* Cd₂Sr₂SbAsF₂ [P4mm]: HSE (remark: or more) maximum effective mass of holes over all directions with the HSE06 hybrid functional 50 m0
* Cd₃Sr₅Sb₃F₇ [P3]: HSE (remark: or more) maximum effective mass of holes over all directions with the HSE06 hybrid functional 50 m0